Task: estimate the DFT-r2SCAN result for Fr3Lu(PO4)2 in P-3m1.
Answer: number of electrons in occupied 5d states per Lu atom 1.2, occupied Lu 5d band center relative to the valence band maximum -3.63 eV, number of electrons in occupied 4f states per Lu atom 14, occupied Lu 4f band center relative to the valence band maximum -1.92 eV, number of electrons in occupied 3p states per P atom 1.1 and occupied P 3p band center relative to the valence band maximum -4.75 eV

Task: estimate the DFT-r2SCAN result for ZnAu₂PdBa₈ in #10.
Answer: unsigned quadrupole coupling constant (QCC) of Zn 5.36 MHz and highest nuclear quadrupole resonance frequency of zinc 1.42 MHz